DFT (r2SCAN) gives Nd2ThS5 (Pnma) a hole effective mass along [100] of 0.73 m0, a hole mass parallel to the c-axis of 0.95 m0 and a hole mass along the b-axis of 1.6 m0.
r2SCAN+rVV10 gives monoclinic C10H10Br4Cl2CuN2 (C2/c, monoclinic) a hole mass along the b-axis of 7.4 m0.
r2SCAN+rVV10 predicts that orthorhombic AlGaInSb3 (Imm2, orthorhombic) has a hole mass along the b-axis of 0.24 m0, a hole mass parallel to the c-axis of 0.35 m0 and a hole effective mass along [100] of 0.35 m0.
r2SCAN+U gives orthorhombic UOCl2 (Pbam, orthorhombic) a hole mass parallel to the c-axis of 22 m0.
r2SCAN+rVV10 gives monoclinic Ag2BaSe2 (C2/c, monoclinic) a hole mass 5° off [101] of 0.46 m0, a hole mass along the b-axis of 2.5 m0 and a hole mass 20° off [10−1] of 2.6 m0.
r2SCAN+rVV10 predicts that orthorhombic Ca2Tl3Cl7 (Cmmm, orthorhombic) has a hole effective mass along [100] of 2.3 m0, a hole mass parallel to the c-axis of 24 m0 and a hole mass along the b-axis of 32 m0.
r2SCAN+rVV10 gives monoclinic OsKOBr4 (C2/m, monoclinic) a hole mass along the b-axis of 0.75 m0, a m* of holes at 3° from the a-axis of 1.6 m0 and a mh* (3° from c*) of 18 m0.
r2SCAN+rVV10 predicts that CaSn4Se5 (Immm) has a hole mass along the b-axis of 0.063 m0, a hole effective mass along [100] of 0.15 m0 and a hole mass parallel to the c-axis of 0.22 m0.
r2SCAN+U+rVV10 gives triclinic CrN3H9Br3 (P-1, triclinic) a hole mass 4° off [01−1] of 2.2 m0, a hole mass 20° off [1−1−1] of 4.6 m0 and a hole mass 27° off [110] of 27 m0.
r2SCAN+rVV10 gives orthorhombic (NH4)4(CO3)(HCO3)2·H2O (Fmm2, orthorhombic) a hole mass along the b-axis of 4.4 m0 and a hole effective mass along [100] of 26 m0.
r2SCAN+rVV10 predicts that monoclinic SnSr2Se2S2 (P2_1/m, monoclinic) has a hole mass along the b-axis of 0.29 m0, a mh* (7° from c*) of 1.6 m0 and a m* of holes at 7° from the a-axis of 1.8 m0.
r2SCAN+rVV10 gives tetragonal GaKPo2 (I4/mcm, tetragonal) an in-plane (ab) hole effective mass of 0.47 m0 and a hole mass parallel to the c-axis of 0.86 m0.